Simulation summary

Calculations on Cs3Ag3P2 [R-3m] with PBEsol, with HSE06's band energies yield a weighted hole mobility μ(m*_DOS/m_e)^(3/2) of 41 cm2/V·s and a μ_h ⊥ c (tetragonal, trigonal or hexagonal) of 5 cm2/V·s. Calculations on CdP2Si chalcopyrite with PBEsol, with HSE06's band energies yield a weighted hole mobility μ(m*_DOS/m_e)^(3/2) of 86 cm2/V·s and a μ_h ⊥ c (tetragonal, trigonal or hexagonal) of 240 cm2/V·s.